First-principles data

| Crystal | Space group | System | Theory | Remark | Substitution energy [eV] |
|---|---|---|---|---|---|
| TaPO5 | P4/nmm | As substituting for P, 1 in 8 | r2SCAN+D3(BJ) | - | 4.29 |
| rhombohedral yttrium zirconium tantalum nitride (Y₃Zr₃TaN₈) | R3̄m | point defect Pb_Zr, 1 out of 12 | PET-OMAD-S (machine-learned potential) | - | 6.85 |
| tetragonal magnesium hafnium nitride (MgHfN₂) | I4₁/amd | point defect Au_Mg, 1 out of 8 | PET-OMat-S (machine-learned potential) | - | 5.08 |
| tetragonal calcium ruthenium oxide (Ca₂Ru₂O₇) | I4₁/amd | point defect Ta_Ru, 1 out of 8 | r2SCAN+SOC | doubtful: it includes the strain energy of another functional's geometry | -7.17 |